First-principles data

According to PBEsol+SOC, CuCo₂VTa₂ [C2/m, no. 12] has a density of states within about 0.2 eV of the Fermi level of 1.137 states/eV per atom. At the HSE06 level, Al₄CuIr₃ [P4/mmm, no. 123] shows a density of states within about 0.2 eV of the Fermi level of 0.231 states/eV per atom. At the HSE06 level, Cs3AgTe [P63/m] (-0.5% uniaxial strain along [0001]) (remark: doubtful) shows a density of states within about 0.2 eV of the Fermi level of 0.301 states/eV per atom. According to HSE06+D3(BJ), PdNO₂Cl₆ [Cmmm, no. 65] (at 1.5 GPa) has a density of states within about 0.2 eV of the Fermi level of 0.194 states/eV per atom, a spin polarisation near the Fermi level of -99.35 % and a largest spin moment on one atom of 0.172 μB. According to WC, Zr2TiCu [P42/mmc] has a density of states within about 0.2 eV of the Fermi level of 1.326 states/eV per atom. At the r²SCAN level, Ga₂Sc₂La [I4/mmm, no. 139] shows a density of states within about 0.2 eV of the Fermi level of 0.701 states/eV per atom. According to r2SCAN+rVV10, Bi2Te3-type In2Te3 [R-3m] has a density of states within about 0.2 eV of the Fermi level of 0.233 states/eV per atom. According to BEEF-vdW, RbNaGa2Si2 [P4mm] (on the lattice of RbNaAl2Si2) (remark: doubtful) has a density of states within about 0.2 eV of the Fermi level of 0.144 states/eV per atom. At the PBEsol level, Al₂InBSb₄ [P3m1, no. 156] shows a density of states within about 0.2 eV of the Fermi level of 0.119 states/eV per atom, a shear modulus (Hill average) of 26.78 GPa, a Young's modulus (Hill average) of 69.16 GPa, an elastic constant C11 of 87.39 GPa, an elastic constant C12 of 38.11 GPa and an elastic constant C13 of 30.14 GPa. According to HSEsol, Ru₆Ge₂Si [P6̄, no. 174] has a density of states within about 0.2 eV of the Fermi level of 0.281 states/eV per atom. According to LDA (VWN), Cd₂YbSb₂ [P3̄m1, no. 164] has a density of states within about 0.2 eV of the Fermi level of 0.679 states/eV per atom. At the rSCAN level, Rh5Sn [R32] shows a density of states within about 0.2 eV of the Fermi level of 1.575 states/eV per atom. According to PBEsol, AlCuAu [P3m1, no. 156] (on the lattice of AuCuZn) has a density of states within about 0.2 eV of the Fermi level of 0.226 states/eV per atom, a mean Fermi velocity of 10.54 10⁵ m/s, a Drude plasma energy (mean over directions) of 7.337 eV, a Drude plasma energy (in the basal plane) of 7.805 eV, a Drude plasma energy (along c) of 6.297 eV and a resistivity times mean free path, ρλ (mean over directions) of 11.15 10⁻¹⁶ Ω m². According to SCAN, Ru₂NbTi [Fm3̄m, no. 225] (remark: doubtful) has a density of states within about 0.2 eV of the Fermi level of 0.904 states/eV per atom. At the OFR2 level, B2 RuTi [Pm3̄m, no. 221] (-4.5% uniaxial strain along [111], other dimensions held) shows a density of states within about 0.2 eV of the Fermi level of 0.236 states/eV per atom, a mean Fermi velocity of 7.587 10⁵ m/s, an energy relative to the unstrained cell of 37.98 meV/atom and a uniaxial stress, positive in tension of -19.17 GPa. According to N12, CuAg [P4/mmm, no. 123] has a density of states within about 0.2 eV of the Fermi level of 0.286 states/eV per atom, a mean Fermi velocity of 10.35 10⁵ m/s, a shear modulus (Hill average) of 37.42 GPa, a Young's modulus (Hill average) of 101.3 GPa, an elastic constant C11 of 173.4 GPa and an elastic constant C12 of 73.60 GPa. According to TASK, CuAu₃ [Pm3̄m, no. 221] (remark: doubtful) has a density of states within about 0.2 eV of the Fermi level of 0.306 states/eV per atom. At the r2SCAN+SOC level, RhIrScMg [F4̄3m, no. 216] shows a density of states within about 0.2 eV of the Fermi level of 0.395 states/eV per atom. According to vdW-DF2, SnZnAu₂SeTe₃ [Cm, no. 8] has a density of states within about 0.2 eV of the Fermi level of 0.399 states/eV per atom. According to HSE06, Mo2RhCo [Pmmm] (+1.2% uniaxial strain along [001]) has a density of states within about 0.2 eV of the Fermi level of 0.397 states/eV per atom, a mean Fermi velocity of 6.925 10⁵ m/s, an energy relative to the unstrained cell of 2.834 meV/atom and a uniaxial stress, positive in tension of 5.631 GPa. According to LDA, PtFe₂Mn [I4/mmm, no. 139] (remark: not the ground state) has a density of states within about 0.2 eV of the Fermi level of 1.341 states/eV per atom, a mean Fermi velocity of 2.723 10⁵ m/s, a spin polarisation near the Fermi level of 10.07 % and a largest spin moment on one atom of 2.749 μB. According to LAK, Ti₃NbC₄ [Cmmm, no. 65] has a density of states within about 0.2 eV of the Fermi level of 0.217 states/eV per atom. At the r²SCAN level, Y₂N [I4₁/amd, no. 141] shows a density of states within about 0.2 eV of the Fermi level of 0.940 states/eV per atom. According to PBEsol, PdCuP [F4̄3m, no. 216] has a density of states within about 0.2 eV of the Fermi level of 0.491 states/eV per atom, a mean Fermi velocity of 7.804 10⁵ m/s, a shear modulus (Hill average) of 45.46 GPa, a Young's modulus (Hill average) of 124.6 GPa, an elastic constant C11 of 215.3 GPa and an elastic constant C12 of 131.9 GPa. At the LDA level, GaCu₄La [Cmmm, no. 65] shows a density of states within about 0.2 eV of the Fermi level of 0.482 states/eV per atom. According to WC, LiAuNb [Cmme, no. 67] has a density of states within about 0.2 eV of the Fermi level of 0.473 states/eV per atom. At the HSE06+D3(BJ) level, GaSe [P63/mmc] (started as NiAs type) shows a density of states within about 0.2 eV of the Fermi level of 0.234 states/eV per atom and a mean Fermi velocity of 10.46 10⁵ m/s. At the r²SCAN level, Mo₄Ru₂Nb₃ [P3̄m1, no. 164] (remark: doubtful) shows a density of states within about 0.2 eV of the Fermi level of 0.911 states/eV per atom. At the r²SCAN level, TiHf₃CN₃ [P4/mmm, no. 123] shows a density of states within about 0.2 eV of the Fermi level of 0.305 states/eV per atom. According to r²SCAN, In₂AuNi [R3m, no. 160] (on the lattice of NiAuAg2) (remark: doubtful) has a density of states within about 0.2 eV of the Fermi level of 0.486 states/eV per atom and a mean Fermi velocity of 5.602 10⁵ m/s. According to r²SCAN, BaCuSn2 [R-3m] has a density of states within about 0.2 eV of the Fermi level of 0.309 states/eV per atom, a mean Fermi velocity of 7.019 10⁵ m/s, a Drude plasma energy (mean over directions) of 3.923 eV, a Drude plasma energy (in the basal plane) of 4.218 eV, a Drude plasma energy (along c) of 3.253 eV and a resistivity times mean free path, ρλ (mean over directions) of 24.54 10⁻¹⁶ Ω m². According to rSCAN, Sr2Cd2SiGe [P4mm] (on the lattice of Sr2Mg2SiGe) has a density of states within about 0.2 eV of the Fermi level of 0.191 states/eV per atom.